First-principles data

formula  space group  case  theory  molecular-field Néel point from a linear-response calculation [K]
Rb$_{3}$MgPd$_{2}$F$_{9}$ (rubidium magnesium palladium fluoride)  P4/mmm  -  r²SCAN linear response, mean field  990
eta-Mn3N2  I4/mmm  transition: Néel  r²SCAN linear response, mean field  1480
LaAcNiO$_{4}$ (lanthanum actinium nickel oxide)  I4mm  -  r²SCAN linear response, mean field  550
LiTl$_{2}$FeCl$_{6}$ (lithium thallium iron chloride)  P4/mbm  transition: Néel  r²SCAN linear response, mean field  510
Ca1 H1 O2 V1  P4/mmm  transition: Néel  PBE+U linear response, mean field  659
BaFe$_{2}$O$_{4}$ (barium monoferrite)  P2$_{1}$  -  r²SCAN linear response, mean field  1533
InTiCl3  C2/c  -  r²SCAN linear response, mean field  532
orthoferrite SmFeO3  Pnma  -  r²SCAN linear response, mean field  850